Computed values

DFT-r2SCAN run on Fe5Si (P-3m1) finished: ρ_calc = 7.42 g cm⁻³, formation energy with respect to competing phases = 1 meV/atom, energy of cohesion = 4.82 eV per atom, electronic density of states at the Fermi level N(E_F) = 0.64 per eV per atom
DFT-r2SCAN run on NaMgSO4F (C2/c) finished: ρ_calc = 2.95 g cm⁻³, formation energy with respect to competing phases = -13 meV/atom, energy of cohesion = 4.64 eV per atom
r2SCAN+rVV10 run on Ag3MnF7 (silver manganese fluoride) (P4/mbm) finished: ρ_calc = 6.03 g cm⁻³, formation energy with respect to competing phases = 38 meV/atom, energy of cohesion = 3.62 eV per atom
DFT-r2SCAN run on Pt-Cu-Al compound PtCu5Al2 (Pbam) finished: ρ_calc = 9.35 g cm⁻³, formation energy with respect to competing phases = 49 meV/atom, energy of cohesion = 4.38 eV per atom, electronic density of states at the Fermi level N(E_F) = 0.32 per eV per atom
r2SCAN+rVV10 run on Pd-Au-Ga compound Pd2AuGa (P4/mmm) finished: ρ_calc = 13.24 g cm⁻³, formation energy with respect to competing phases = 18 meV/atom, energy of cohesion = 4.41 eV per atom, electronic density of states at the Fermi level N(E_F) = 0.29 per eV per atom
r2SCAN+rVV10 run on Sn3NiGe8Te12 (P1) finished: ρ_calc = 6.22 g cm⁻³, formation energy with respect to competing phases = 84 meV/atom, energy of cohesion = 3.30 eV per atom, electronic density of states at the Fermi level N(E_F) = 0.13 per eV per atom
r2SCAN+U run on Magnéli phase V5O9 finished: ρ_calc = 4.67 g cm⁻³, formation energy with respect to competing phases = 3 meV/atom, electronic density of states at the Fermi level N(E_F) = 0.12 per eV per atom
DFT-r2SCAN run on ZrMnGe2 (zirconium manganese germanide) (Pbam) finished: ρ_calc = 7.35 g cm⁻³, formation energy with respect to competing phases = -3 meV/atom, energy of cohesion = 4.71 eV per atom, electronic density of states at the Fermi level N(E_F) = 0.43 per eV per atom
r2SCAN+rVV10 run on NiC4O4 (Pa-3) finished: ρ_calc = 2.03 g cm⁻³, formation energy with respect to competing phases = 381 meV/atom, energy of cohesion = 5.90 eV per atom
r2SCAN+rVV10 run on Ge3Se4 (P212121) finished: ρ_calc = 4.89 g cm⁻³, formation energy with respect to competing phases = 85 meV/atom, energy of cohesion = 3.47 eV per atom
DFT-HSE06 run on Nd3CuSnS7 (P63) finished: ρ_calc = 5.12 g cm⁻³, formation energy with respect to competing phases = -29 meV/atom [measured: density = 5.267 g/cm³ (hexagonal, calculated from X-ray cell)]
DFT-r2SCAN run on BiIrS (bismuth iridium sulfide) (P2_13) finished: ρ_calc = 12.16 g cm⁻³, formation energy with respect to competing phases = -31 meV/atom, energy of cohesion = 4.46 eV per atom [measured: density = 12.41 g/cm³ (pyrite type, 298 K, ordered, X-ray density)]
r2SCAN+rVV10 run on Li2HgSnSe4 (I-42m) finished: ρ_calc = 5.24 g cm⁻³, formation energy with respect to competing phases = -12 meV/atom, energy of cohesion = 3.07 eV per atom [measured: Li2HgSnSe4 (Pmn21): density = 5.219 g/cm³ (single crystal, calculated from X-ray cell)]
DFT-r2SCAN run on Sr5Bi3O (strontium bismuth oxide) (I4/mcm) finished: ρ_calc = 5.92 g cm⁻³, formation energy with respect to competing phases = 13 meV/atom, energy of cohesion = 3.62 eV per atom
DFT-r2SCAN run on ordered In0.5Al0.5Sb (I-42d) finished: ρ_calc = 4.98 g cm⁻³, formation energy with respect to competing phases = 1 meV/atom, energy of cohesion = 3.03 eV per atom
DFT-r2SCAN run on TaNb2Ru3 (Pmma) finished: ρ_calc = 11.74 g cm⁻³, formation energy with respect to competing phases = 4 meV/atom, energy of cohesion = 6.97 eV per atom, electronic density of states at the Fermi level N(E_F) = 0.34 per eV per atom
r2SCAN+rVV10 run on SnSb2Te4 (R-3m) finished: ρ_calc = 6.34 g cm⁻³, formation energy with respect to competing phases = 0 meV/atom, energy of cohesion = 2.87 eV per atom [measured: density = 6.493 g/cm³ (trigonal, calculated from lattice parameters)]
r2SCAN+rVV10 run on Sr2ZnSi2O7 (P-421m) finished: ρ_calc = 4.15 g cm⁻³, formation energy with respect to competing phases = -26 meV/atom, energy of cohesion = 5.99 eV per atom
r2SCAN+U run on FeLiGe2O6 (C2/c) finished: ρ_calc = 4.63 g cm⁻³, formation energy with respect to competing phases = 13 meV/atom
r2SCAN+rVV10 run on YZr4N4 (I4/m) finished: ρ_calc = 6.76 g cm⁻³, formation energy with respect to competing phases = 37 meV/atom, energy of cohesion = 7.08 eV per atom, electronic density of states at the Fermi level N(E_F) = 0.33 per eV per atom
DFT-r2SCAN run on ScNi2Ga (P63/mmc) finished: ρ_calc = 6.76 g cm⁻³, formation energy with respect to competing phases = 19 meV/atom, energy of cohesion = 4.61 eV per atom, electronic density of states at the Fermi level N(E_F) = 0.71 per eV per atom
DFT-r2SCAN run on Sc15In32GaO72 (scandium indium gallium oxide) (P3) finished: ρ_calc = 6.23 g cm⁻³, formation energy with respect to competing phases = 42 meV/atom, energy of cohesion = 5.31 eV per atom
DFT-r2SCAN run on Hf24ZrSi7O64 (P-42m) finished: ρ_calc = 9.12 g cm⁻³, formation energy with respect to competing phases = 65 meV/atom, energy of cohesion = 7.49 eV per atom
DFT-r2SCAN run on monoclinic niobium ditelluride (C2/m) finished: ρ_calc = 6.95 g cm⁻³, formation energy with respect to competing phases = 8 meV/atom, energy of cohesion = 4.20 eV per atom, electronic density of states at the Fermi level N(E_F) = 0.39 per eV per atom [measured: density = 7.6 g/cm³]